DFT results

* beta-erbium disilicate, (110) slab, 5.3 Å slab: DFT-PBEsol average distance from each atom to its closest neighbor 1.730 Å, slab thickness between the outermost nuclei 4.135 Å, shortest interatomic contact 1.623 Å